Computed values

formula & symmetry & system & theory & remark & result \\
\hline
monoclinic HfO$_2$ & P2$_1$/c, no. 14 & substitutional barium impurity at the hafnium site neighboring a substitutional niobium impurity at the hafnium site, charge -2, spin 1/2, about C1 symmetry, nucleus: Nb with 7 O at 1.92 to 2.38 Å, part of the defect and with the most spin & r²SCAN on HSE06 geometries & transition-metal guests' couplings missed their lab check; much of the isotropic part may be the PAW potential's error; the PAW potential put a test molecule's isotropic part far off; the orbital term is left out, and may be large; in a test radical the isotropic part was over 25% off the all-electron value & isotropic HFCC of niobium-93 -282 MHz \\
w-ZnO with 4.17% Y and 2.08% compensating vacancies on the cation sublattice & - & zero stress, one Zn$_{45}$Y$_2$O$_{48}$ special quasirandom structure (SQS) & r²SCAN+rVV10 & not checked against measurements & longitudinal acoustic velocity along c (open circuit) 6.36 km s⁻¹ \\
aqueous F⁻-assisted H$_2$O$_2$ oxidation of the Si-Si bond of SiH(SiH$_3$)F-SiH$_3$, a cluster model for silicon & - & 3 additional explicit water molecules, 1 M preassociated etchant, stepwise oxidation & ωB97M-V/SMD//B3LYP-D4 & this method missed its lab check & ΔG‡ at 25 °C (maximum rise in G from the reactants or any prior on- or off-path minimum) 53.2 kJ mol⁻¹; log10 of the Eyring rate constant per bond (s⁻¹) at 25 °C and 1 M preassociated etchant 3.5 \\
La$_2$O$_3$(0001) (hexagonal phase, clean surface) & - & O atom (bonded to H and C, and to La of the surface; donating an H bond to O) of intact adsorbed MeOH, adsorption density 0.83 nm⁻² & r²SCAN ΔSCF on r²SCAN+rVV10 geometries & not checked against measurements; at best metastable, as a reacted form is lower; a little less sure, as it converged slowly & O 1s core-level shift (CLS) with respect to O bonded to H and C in gas-phase MeOH -2.04 eV; final-state (screening) part of the O 1s shift (relative to O bonded to H and C in gaseous MeOH) -2.00 eV \\
rearranged form of amorphous SiO2 with F & - & one impact of a neutral 25 eV Xe atom, incident along the normal, on a line that passes 0.56 Å from F 1.4 Å below the top and 0.92 Å from Si 2.3 Å below the top, slab at 0 K, at the moment of the greatest force on the projectile & r²SCAN molecular dynamics & one trajectory, not a mean; a learned potential made the glass & total force on the impinging particle 12.3 eV/Å; projectile distance to the closest fluorine atom 2.05 Å \\
the second transition state in the aqueous oxidation of the Si-C bond of Si(OH)2F-CH2SiH3 (a cluster model of SiC or SiCO) by HO2⁻ & - & 3 further explicit waters, etchant at 1 mol/L, multistep oxidation; at this point: C-O forms, Si-C breaks, O-O breaks and H transfer & B3LYP-D4/C-PCM & - & Si(central)–C(leaving) bond length 2.132 Å; magnitude of the imaginary vibrational frequency 529 1/cm \\
single Ta atom adsorbed on monolayer 1T-HfS$_2$ & - & - & HSE06//r²SCAN+rVV10 & the same calculation in r2SCAN+rVV10 missed its lab check on barriers & surface migration energy by the hopping mechanism, easiest direction 1.092 eV \\
clean Rh(111) surface & - & C atom (in C4H10NSi; bonded to 3 H and C; one of 2 alike) of reacted SiH3(NEt2) (split into C4H10NSi (on Rh) and 3 × H (on Rh)), adsorption density 1.01 nm⁻² & r²SCAN on r²SCAN+rVV10 geometries & other products may be lower; the hole is probably overscreened in this small cell; a charge-transfer final state, so the main line may lie higher & Bader charge of C with the core hole (hole charge included) -1.10 e; Bader electron gain ΔN of the adsorbate in response to core ionization (overestimates the transferred charge) 0.46 \\
reaction H2* → 2 H* on Al/Cu-terminated η2-CuAl(001) (axes b < c < a) & - & - & rev-vdW-DF2 & this method missed its lab check & activation barrier relative to the adsorbed reactant 0.49 eV; transition-state energy referenced to the vapor-phase reactant 0.44 eV \\
zincblende ZnS & - & substitutional indium impurity at the zinc site neighboring a zinc-site vacancy, in the lowest-lying minimum on its diffusion path & r²SCAN & a rival form or path lies close; not checked against measurements & ΔV$_{rel}$ (q = -1, E$_F$ = E$_V$) 0.9 Å^3; Ω$_{rel}$ for q = -1 with E$_F$ at the conduction-band minimum -8.4 Å^3 \\
tetragonal (P42/nmc) HfO2 with Mg on 6.25% of the cation sites and Mo on 6.25% of the cation sites & - & stress-free, one quasi-random Hf28Mg2Mo2O64 cell & r²SCAN+rVV10 & the tetragonal cell is distorted, and is tetragonal only on average & ECN of Mg 5.9; mean bond length of magnesium atoms 2.150 Å; ECN of Hf 6.7; mean bond length of hafnium atoms 2.132 Å; ECN of Mo 4.5; mean bond length of molybdenum atoms 1.840 Å \\
amorphous ternary oxide containing gallium and zinc in a mole ratio of 2 to 1 & - & Ga atom (bonded to 5 O; 3.63 Å from the defect) at an O vacancy (charge 0; the missing O was bonded to 2 Ga and 1 Zn; nearest metals Ga at 1.4 Å, Ga at 1.6 Å, Zn at 2.4 Å, Ga at 3.1 Å and Ga at 3.3 Å) & HSE06 on r²SCAN geometries & such values missed their lab check; a learned potential made the glass & ⁷¹Ga NMR quadrupolar coupling parameter C_Q 12.0 MHz \\
W(NtBu)2(NMe2)2 adsorbed on bare AlN(10-10) & - & coverage 0.59 per nm², reacted: split into WC10H24N3 (on Al and N) and C2H6N (on Al), 1 W-N bond opened & rev-vdW-DF2//r²SCAN+rVV10 & not checked against measurements; other products may be lower & reaction energy for chemisorption from the gas, with reaction at the surface (negative = exothermic) -4.63 eV \\
10-cation-layer free-standing (110) slab of NaCl-type ZnO (Fm-3m) & - & 3 adsorbed H$_2$O per face in a 2×2 cell (51 Å²) & PBEsol on r²SCAN+rVV10 geometries & not checked against measurements; sensitive to the arrangement of H & abs. face-to-face vacuum-level offset 0.00 eV \\
a single Mn adatom on Au(100) & - & - & r²SCAN+rVV10 & - & adatom–surface-atom exchange energy -0.265 eV \\
bare (110) face of GaAs & - & surface Ga atom (bonded to 3 As, and to O of the adsorbate; 0.5 Å below the adsorbate-free surface's top heavy atom; one of 2 alike) beside intact adsorbed Si(OEt)4, adsorption density 0.74 nm⁻² & r²SCAN ΔSCF on r²SCAN+rVV10 geometries & its lab check passed, but had no case like this; its calibration, in a metal, may not carry over & binding energy E$_b$ of the gallium 2p3/2 level with respect to the vacuum level of the surface without adsorbates (calibrated to one measured line) 1122.10 eV \\
polar orthorhombic (Pca21) HfO$_2$ with Lu on 6.25% of the cation sites and compensating vacancies on 1.56% of the O sites & - & film orientation (111), biaxial strain +2%, one Hf$_{30}$Lu$_2$O$_{63}$ SQS, switching path: uniform, polar ↔ spacer layer swap & r²SCAN+rVV10 & not checked against measurements; another path to the same state is lower & transition-state energy for polarization switching, relative to the initial polar state 75.9 meV per formula unit \\
polar orthorhombic (Pca21) Hf$_{0.75}$Zr$_{0.25}$O$_2$ with Ca on 6.25% of the cation sites and compensating vacancies on 3.12% of the O sites & - & zero stress, one Hf$_{23}$Zr$_7$Ca$_2$O$_{62}$ special quasirandom structure (SQS) & GGA-PBEsol & not checked against measurements & bulk modulus (Voigt–Reuss–Hill average) 205 GPa; G$_{VRH}$ 97 GPa \\
Ta at the Ir Σ3 (112)[1$\bar{1}$0] symmetric tilt GB (fcc) & - & 1 solute atom per 0.72 nm² & RPBE & only its sign in r2SCAN was checked against measurements & Rice-Wang change in cleavage work per impurity atom (negative when embrittling), impurity at its minimum-energy site on either cleaved surface -0.35 eV \\
amorphous indium gallium zinc oxide with an atomic ratio of In:Ga:Zn = 3:1:2 & - & Ga atom (neighbours O at 1.82, 1.87, 1.88, 1.93 and 2.21 Å; nearest metal Ga at 2.97 Å; 2.5 Å from the defect) at interstitial H (charge +1; as a hydroxyl; nearest metals In at 2.5 Å, Ga at 2.5 Å, In at 2.6 Å, In at 2.7 Å and Zn at 2.8 Å) & HSE06 ΔSCF on r²SCAN geometries & not checked against measurements; a learned potential made the glass; without the cell's charged background, about 0.2 eV higher per unit of positive charge & Ga 2p binding energy relative to the average for gallium in the defect-free film -0.25 eV \\
an extra S atom in amorphous Ti35Al15N50 & - & in one cell, at the most stable site, with nearby atoms Ti 2.32, Ti 2.43, Ti 2.52, Ti 2.55 Å away & r²SCAN & a most stable site has a host atom moved to another place, and a lower one may have been missed; a learned potential made the glass & vibrational frequency ν$_{min}$ of S (lowest of 3 modes, fixed host) 226 1/cm; median of the three sulfur vibration frequencies in the frozen-host approximation 259 1/cm; wavenumber of the highest of three localised sulfur modes in a rigid host 354 1/cm \\
amorphous indium gallium zinc oxide with an atomic ratio of In:Ga:Zn = 1:2:1 & - & O atom (bonded to 2 Ga and 1 Zn; 2.74 Å from the defect) at an O vacancy holding one H (charge +1; as H on metal; the missing O was bonded to 1 In and 2 Ga; nearest metals Ga at 1.7 Å, In at 2.7 Å, Ga at 2.9 Å, Ga at 3.0 Å and Zn at 3.1 Å) & r²SCAN & such values missed their lab check; a learned potential made the glass & ¹⁷O quadrupole coupling constant (C_Q) -4.66 MHz; EFG asymmetry parameter η 0.69 \\
amorphous ternary oxide containing gallium and zinc in a mole ratio of 1 to 5 & - & Zn atom (with a share of the trapped electrons; neighbours O at 1.95, 1.97 and 2.06 Å; nearest metal Zn at 2.52 Å; 4.14 Å from the defect) at interstitial H (charge -1; as a hydroxyl; nearest metals Zn at 2.3 Å, Zn at 2.4 Å, Zn at 2.6 Å, Ga at 2.6 Å and Zn at 2.6 Å) & HSE06 on r²SCAN geometries & such values missed their lab check; a learned potential made the glass; metals trap two of the electrons, and in HSE06 such forms are almost never as stable as charge +1; includes a lasting rearrangement of the glass & ⁶⁷Zn quadrupolar coupling constant C_Q 16.3 MHz; EFG asymmetry parameter η 0.77 \\
SiH$_2$Cl$_2$ adsorbed on the Si-terminated TaSi$_2$(10$\bar{1}$2) surface precovered with 11.8 Si atoms/nm² & - & periodic surface cell of 1.53 square nanometres & r²SCAN+rVV10//rev-vdW-DF2 & the same calculation in rev-vdW-DF2 missed its lab check on clean surfaces; an adsorbed state may be short-lived; it binds differently on the clean surface & E$_{ads}$ − E$_{ads}$(clean surface), positive if weaker 0.43 eV \\